Simulation summary

PBEsol ΔSCF on HSE06 geometries gives an N atom (bonded to 1 H at 1.01 Å and 2 Si at 1.70 to 1.74 Å; 5.1 Å from the defect's centre; 2.9 Å into the amorphous Si3N4 from the interface) at an N vacancy (charge -3; 5.8 Å into the amorphous Si3N4 from the interface) in a stack of SiO2 on Si3N4 (remark: atoms' shifts narrowly missed their lab check; one small model of the interface; atoms move off their sites) a nitrogen 1s binding energy minus its average over the interior of the amorphous Si3N4 lacking the defect of -0.33 eV, a ΔE_init(N 1s) relative to the mean binding energy inside defect-free a-Si3N4 of -0.72 eV and a N 1s CLS, screening part (ref. mean line inside defect-free a-Si3N4) of 0.39 eV. ωB97M-V//ωB97X-D3(BJ) predicts that the gas-phase dissociation Mo(MeCp)(CO)(NO) → Mo(MeCp)(CO) + NO (remark: not checked against measurements; far from the other functionals; a ground state's spin is unsure) has a bond cleavage energy at 0 K of 3.02 eV. transition-state theory on optB88-vdW//r²SCAN+rVV10 gives the reaction C4H11O3Si* + H* → Si(nBu)(OH)3 at a full inhibitor layer of butyltrihydroxysilane (bound by Si(nBu)(OH)3 + H* → SiC4H11O2* + H2O; 2.8 per nm²) on a-SiO2 slab with 4.1 surface OH per nm² (surface cell area 1.45 nm²) (remark: r2SCAN+rVV10 missed its lab check on layers' densities and losses; one patch of a glass that a learned potential made; the slab has a lower form) an Arrhenius-form activation energy for release of the gaseous product from the surface at 250 °C of 1.56 eV and a log10 k in s⁻¹ for the product desorption step at 250 °C of 4.3. transition-state theory on optB88-vdW//r²SCAN+rVV10 (no better than guessing on published processes) gives the initial uptake of WCl5 after the inhibitor aniline (100 Pa; a layer with a one-molecule gap in each cell wherever it stays) on clean W(110) vs. amorphous SiO2 with 4.1 OH/nm² (P_prec = 10 Pa) (remark: r2SCAN+rVV10 missed its lab check on sticking probabilities; first steps on ideal surfaces, not a film's selectivity; one patch of a glass that a learned potential made; the slab has a lower form; this approach missed its lab check on selectivity; uptake on W(110) may be too high) a log10 of the uptake rate ratio of W(110) to SiO2 at 250 °C of 0.1, a log10 of the uptake rate ratio of W(110) to SiO2 at 400 °C of 0.7 and a log10 of the uptake rate ratio of W(110) to SiO2 at 550 °C of 1.2. HSE06 on r²SCAN geometries predicts that an O atom (bonded to 3 In and 1 Ga; 3.10 Å from the defect) at an O vacancy holding one H (charge +1; as H on metal; the missing O was bonded to 2 In and 2 Ga; nearest metals In at 2.2 Å, Ga at 2.4 Å, Ga at 2.4 Å, In at 2.8 Å and Ga at 3.4 Å) in amorphous In-Ga oxide (In:Ga = 1:1) (remark: such values missed their lab check; a learned potential made the glass) has a NQCC C_Q for ¹⁷O of -3.11 MHz. LAK on r²SCAN geometries gives an In atom (bonded to 6 O; 3.43 Å from the defect) at an O vacancy holding two H (charge +2; as one H on metal and a hydroxyl; the missing O was bonded to 3 In; nearest metals In at 1.8 Å, In at 2.2 Å, In at 2.3 Å, In at 3.7 Å and In at 3.7 Å) in In-Ga-O in the amorphous phase (In:Ga at. ratio 3:1) (remark: such values missed their lab check, which had only other elements; a learned potential made the glass) a ¹¹⁵In C_Q of 174 MHz. r²SCAN+rVV10 with HSE06 band edges gives F on Se's site in α-GeSe [Pnma] (in the growth that favours it most, with chemical potentials relative to the elements of -3.34 eV for F and -0.45 eV for Se) (remark: not checked against measurements) a defect formation energy ΔH_D,q (q = +1, E_F = E_V) of 0.76 eV, a defect formation energy ΔH_D,q (q = 0, E_F = E_V) of 1.79 eV, a defect formation energy ΔH_D,q (q = -1, E_F = E_V) of 2.41 eV and a defect formation energy at mid-gap of 1.44 eV. r²SCAN+rVV10 predicts that the reaction SiH3CH3(g) → SiH3* + CH3* (dissociative adsorption; SiH3 goes to the Si rest atom and CH3 to the Si adatom) at an adatom and the nearest rest atom (bare Si and bare Si) on clean Si(111)-2×2 with adatoms (1.54 nm² cell) has a transition-state shift in the cell's outward dipole with respect to the surface before the reaction step of 0.33 e Å, a Hirshfeld charge at the TS geometry of the C atom taking part in the reaction of -0.19 e and a change in the cell's outward dipole (with the products adsorbed, from the surface before the step) of 0.27 e Å. RPBE ΔSCF on r²SCAN+rVV10 geometries gives a surface O atom (bonded to Ru, and to W of the adsorbate; 0.8 Å above the adsorbate-free surface's top heavy atom) beside intact adsorbed WF6 on Ru(0001), with a quarter layer of O in hcp hollows (2×2) (coverage 0.99 per nm²) (remark: its lab check passed, but had no case like this; partly dissociated, with a bond stretched by over 18%; a bond of the surface opens) a binding energy of the O 1s photoemission line (zero at the Fermi level, calibrated using one measured line) of 530.21 eV. DFT-r2SCAN predicts that Cl adsorbed on L1_2-Al3Lu(111) (one atom per surface cell) (surface cell area 120 Å²) (remark: not checked against measurements) has a fraction of reflected electrons with conserved in-plane wavevector of 0.82 and an interband reflection probability of electrons of 0.32. r²SCAN ΔSCF on r²SCAN+rVV10 geometries gives a C atom (in C6H15NSi; bonded to H, N and 2 C; one of 2 alike) of reacted SiH3(NiPr2) (split into C6H15NSi (on Co) and 2 × H (on Co)) on pristine Co(0001) (at a coverage of 1.19/nm²) (remark: its lab check passed, but had no case like this; other products may be lower; the hole is probably overscreened in this small cell) a binding energy of the C 1s photoemission line (zero at the Fermi level, calibrated using one measured line) of 285.98 eV. r²SCAN+rVV10 predicts that SiMe3(NEt2) adsorbed on Mo(110), with half a layer of O in threefold hollows (2×1) (coverage 0.89 per nm², intact) has a closest bonding distance of adsorbate H to surface Mo of 2.33 Å, a largest-magnitude change in C-H bond length on adsorption (signed) of 0.052 Å, a largest-magnitude change in C-N bond length on adsorption (signed) of -0.028 Å and a largest-magnitude change in Si-N bond length on adsorption (signed) of 0.022 Å. HSE06 on r²SCAN geometries predicts that an O atom (bonded to 3 Zn at 1.93 Å) in a-In–Ga–Zn–O with cation ratio In:Ga:Zn = 2:1:3 (pristine, quenched model 2) (remark: such values missed their lab check; a learned potential made the glass) has a NQCC C_Q for ¹⁷O of -1.95 MHz. LAK on r²SCAN geometries gives an In atom (bonded to 5 O at 2.06 to 2.19 Å) in a-In–Ga–Zn–O with cation ratio In:Ga:Zn = 1:3:6 (pristine, quenched model 4) (remark: such values missed their lab check, which had only other elements; a learned potential made the glass) a ¹¹⁵In C_Q of 197 MHz. DFT-PBEsol predicts that a 5-atom Ir cluster on hydroxylated α-Al2O3(0001), with 15.3 bridging OH per nm² (lowest form found, unreacted with the surface) (remark: the same calculation in r2SCAN+rVV10 missed its lab check) has a binding energy per atom relative to isolated adatoms (positive = bound) of 3.15 eV, an E_detach (one atom to an isolated adatom) of 3.75 eV, an excess energy per atom relative to the bulk metal of 3.48 eV, an energy released per atom on forming the adsorbed cluster from free gas-phase atoms (positive if exothermic) of 4.89 eV and an energy to split into supported clusters of 3 and 2 atoms of 4.78 eV. r²SCAN+rVV10 predicts that polar orthorhombic (Pca21) Hf0.5Zr0.5O2 with Ga on 6.25% of the cation sites, Sc on 6.25% of the cation sites and compensating vacancies on 3.12% of the O sites (stress-free, one quasi-random Hf14Zr14Ga2Sc2O62 cell, uniform polarization reversal through the tetragonal structure) (remark: a more distorted form of the stress-free polar phase is lower; includes an atom's hop to another site) has an average anion displacement relative to the cations of 0.481 Å and a mean effective charge of an anion over its switching displacement of -1.97 e. r²SCAN+rVV10//rev-vdW-DF2 predicts that the dissociation of adsorbed (CH3)3CN into adsorbed CH3C(CH3)N and CH3 on Si-terminated hexagonal MoSi2(10-11) (remark: not checked against measurements) has an energy change of the surface reaction, each species adsorbed on its own of -0.41 eV. HSE06 on r²SCAN geometries gives an In atom (neighbours O at 2.14, 2.16, 2.24, 2.27, 2.32 and 2.35 Å; nearest metal Zn at 3.15 Å; 3.85 Å from the defect) at an O vacancy (charge +1; the missing O was bonded to 1 In and 3 Ga; nearest metals Ga at 2.0 Å, Ga at 2.3 Å, Ga at 2.4 Å, In at 2.5 Å and Ga at 3.7 Å) in amorphous InGaZnO4 (remark: a learned potential made the glass; it may ionize in a larger cell; this form is never the stable one in HSE06) a s-projected atomic spin population (PAW sphere) of 0.003 electrons, a p-projected spin density integrated over the atomic PAW sphere of 0.000 electrons and a n_d↑ − n_d↓ in the atom's PAW sphere of 0.000 electrons. dielectric-dependent range-separated hybrid r²SCAN predicts that 2H-MoSe2 (monolayer, free-standing), defect: CO_Se has a charge state with the lowest formation energy at midgap E_F of 0.00 e, a highest stable charge state of 1 e and a minimum stable charge state of -1 e. optB88-vdW//r²SCAN+rVV10 predicts that bis(ethylcyclopentadienyl)ruthenium adsorbed on a full inhibitor layer of butanethiol (bound by BuSH + OH* → C4H9S* + H2O; 5.7 per nm²), less one molecule per cell, on wurtzite CoO(0001) with 5.7 bridging OH per nm² (a model of cobalt's native oxide) (1.40 nm² cell) (remark: not checked against measurements; this method nearly closes the oxide's gap) has a non-dissociative adsorption energy (negative if bound) of -0.81 eV. ωB97X-D3(BJ) predicts that the reactant complex of the gas-phase protolysis RhCl3 + HCOOH → Rh(HCOO)Cl2 + HCl (singlet) (remark: a ground state's spin is unsure) has an entropy change from the isolated reactants at 298 K and 1 bar of -166.3 J/(mol K). r²SCAN+rVV10//rev-vdW-DF2 gives RuH2(PF3)4 adsorbed on the Al-terminated RuAl(100) surface (remark: the same calculation in rev-vdW-DF2 missed its lab check; some starts fell apart, so it may be short-lived) an E_ad (negative = bound) of -0.71 eV and an E_f (vs. Ru(s), HF(g), PH3(g), H2(g)) of -9.48 eV. PBE0-D3(BJ)/SMD//B3LYP-D4 gives the aqueous cleavage of the Si-B bond of Si(OH)3-BH3⁻ (a cluster model of boron-doped silicon) by HF2⁻ (with 3 extra water molecules treated explicitly, 1 mol L⁻¹ etchant, direct pathway involving no adduct) (remark: this method missed its lab check; continuum solvation is poor at so high a charge) a free energy of the pre-reaction complex with respect to the isolated reactants at 25 °C of 18.7 kJ/mol, a free energy of TS1 (H transfer) relative to isolated reactants at 25 °C of 96.6 kJ/mol, a ΔG of the pre-cleavage intermediate measured from the separated reactants at 25 °C of 39.0 kJ/mol, a Gibbs energy of the second transition state relative to the separated reactants (Si-F forms and Si-B breaks, 25 °C) of 83.1 kJ/mol and a free energy of the product complex with respect to the isolated reactants at 25 °C of -86.9 kJ/mol. DFT-PBEsol predicts that scandium and niobium co-doped ZrO2, monoclinic P21/c polymorph, 12.5% and 12.5% of cation sites respectively (fully relaxed, single Zr24Sc4Nb4O64 SQS) (remark: not checked against measurements) has a smallest of the three pseudocubic lattice parameters of 5.095 Å, a median of the three pseudocubic lattice parameters of 5.181 Å and a longest pseudocubic lattice constant of 5.268 Å.